r²SCAN on HSE06 geometries predicts that a magnesium-for-hafnium substitution next to a tungsten-for-hafnium substitution (Mg_Hf–W_Hf) in monoclinic hafnium oxide [P21/c] (charge -1, spin 1/2, about C1 symmetry, nucleus: O with 1 W at 1.96 Å, 1 Hf at 2.03 Å and 1 Mg at 2.04 Å, 1.96 Å from the atom with the most spin) has a quadrupole coupling eQVzz/h of ¹⁷O of -2.84 MHz and a net spin on the atom (in its Voronoi cell) of 0.041 electrons.

DD-PBE0 on HSE06 geometries predicts that La on Al's site next to Si on Al's site in α-Al2O3 [R-3c] (charge 0, spin 1/2, about C1 symmetry, nucleus: O with 1 Si at 1.71 Å, 2 Al at 1.83 to 1.93 Å and 1 La at 2.55 Å, 1.71 Å from the atom with the most spin) (remark: this charge is never the stable one; the sign means little, as η is near 1) has a quadrupole coupling eQVzz/h of ¹⁷O of -3.63 MHz.

r²SCAN on HSE06 geometries gives a selenium-for-oxygen substitution (Se_O) in beta-gallium oxide [C2/m] (charge +3, spin 1/2, on the O site with 3 Ga at a mean 1.91 Å, about C1 symmetry, nucleus: O with 3 Ga at 1.85 to 1.97 Å, 2.95 Å from the atom with the most spin) (remark: this charge is never the stable one) a quadrupole coupling eQVzz/h of ¹⁷O of 5.70 MHz and a net spin on the atom (in its Voronoi cell) of 0.062 electrons.

r²SCAN on HSE06 geometries gives a hafnium-for-yttrium substitution next to hydrogen at an interstitial site (Hf_Y–H_i) in cubic yttrium oxide [Ia-3] (charge +1, spin 1/2, on the Y site with 6 O at a mean 2.28 Å, about C1 symmetry, nucleus: O with 4 Y at 2.26 to 2.33 Å and 1 H at 2.42 Å, 2.42 Å from the atom with the most spin) (remark: this charge is never the stable one) a quadrupole coupling eQVzz/h of ¹⁷O of -1.33 MHz and a net spin on the atom (in its Voronoi cell) of 0.087 electrons.

r²SCAN on HSE06 geometries gives a hafnium-for-zirconium substitution next to a niobium-for-zirconium substitution (Hf_Zr–Nb_Zr) in m-zirconia (charge -1, spin 1, about C1 symmetry, nucleus: O with 2 Zr at 2.01 to 2.09 Å and 1 Nb at 2.14 Å, 2.14 Å from the atom with the most spin) a quadrupole coupling eQVzz/h of ¹⁷O of -1.34 MHz and a net spin on the atom (in its Voronoi cell) of 0.068 electrons.

r²SCAN on HSE06 geometries predicts that a boron-for-magnesium substitution next to a nitrogen-for-oxygen substitution (B_Mg–N_O) in B1 magnesium oxide (charge +1, spin 1/2, about Cs symmetry, nucleus: O with 6 Mg at 2.08 to 2.18 Å, 2.93 Å from the atom with the most spin, mean of 2 alike) (remark: this charge is never the stable one) has a quadrupole coupling eQVzz/h of ¹⁷O of -0.94 MHz and a net spin on the atom (in its Voronoi cell) of 0.051 electrons.

r²SCAN on HSE06 geometries gives Sb on Hf's site in HfZrO4 [Pc] (polar orthorhombic phase, Hf and Zr in alternate (001) planes, charge 0, spin 1/2, about C1 symmetry, nucleus: O with 1 Hf at 2.06 Å, 1 Sb at 2.08 Å and 1 Zr at 2.19 Å, 2.08 Å from the atom with the most spin) (remark: this charge is never the stable one) a quadrupole coupling eQVzz/h of ¹⁷O of -3.59 MHz and a net spin on the atom (in its Voronoi cell) of 0.066 electrons.